Computed values

Formula  Case  Method  Remark  Harmonic normal-mode frequency [cm^-1]  Harmonic frequency ω of the deuterated analog (D for H) [cm^-1]
hydroxylated m-HfO$_{2}$($\bar{1}$11) with 2.3 terminal and 2.3 bridging OH groups per nm²  band of the antisymmetric Hf-O stretch of O bonded to two Hf (mixed with the antisymmetric Hf-O stretch of O bonded to three Hf; one mode per cell) at the reacting site after the step O-H* + O-HfCl3* → (O)2HfCl2* + HCl (earlier: HfCl4 binds at O-H and loses Cl as HCl), in-plane cell area of 1.3 nm²  r2SCAN+rVV10  such values missed their lab check in r2SCAN+rVV10; the product may have lower forms  822  822